formula	space group	system	theory	calculated band gap [eV]	lab value
LuZrTi$_{2}$P$_{2}$	I4mm	(001) plane strained biaxially by -0.75%	HSE06	0.00	-
LaSc$_{2}$LuO$_{6}$	P3m1	in the unit cell of LaY$_{2}$LuO$_{6}$	r²SCAN+D3(BJ)	3.68	-
Ba$_{2}$CuZnGa$_{2}$	P-6m2	-	TM	0.00	-
MgCd3Te4	I-42m	-	HSEsol	1.95	-
VPd$_{2}$Cu	P4/mmm	-	HSE06	0.00	-
Sr$_{2}$AuO$_{2}$Br	R-3m	in the unit cell of Ba$_{2}$AuO$_{2}$Br	BLYP	2.50	-
rhombohedral KNbO$_{3}$	-	(11-20) plane strained biaxially by +1.6%	AM05	2.05	-
GeHf$_{2}$C$_{3}$	P3m1	-	r²SCAN-L	0.75	-
C7Ge4Si	P3m1	-	PBEsol	0.00	-
Cd$_{4}$HgSe$_{5}$	I-4	-	HSE06	1.14	-
YCu$_{2}$As$_{2}$	P-3m1	-	LAK	0.00	-
TiCo2Ga	Fm-3m	+4.5% biaxial strain in the (001) plane, other dimensions held	LDA	0.00	-
RbVSe$_{2}$	I-4m2	-	r²SCAN	0.00	-
orthorhombic NiSi	Pnma	+0.75% axial strain in the [010] direction	PBEsol	0.00	unstrained NiSi (Pnma): band gap = 0 eV (metallic, no gap)
Mg$_{3}$Cd$_{2}$HgS$_{6}$	P3m1	-	PBEsol+SOC	1.00	-
RbGdIn$_{2}$I$_{6}$	R3	-	HSE06	3.09	-